Computed values

CoNi3GeSi3 (#146), tin atom occupying a germanium lattice site, 1 in 4
functional: DFT (PBEsol)
electronic density of states near the Fermi level (within about 0.4 eV): 0.374 states/eV per atom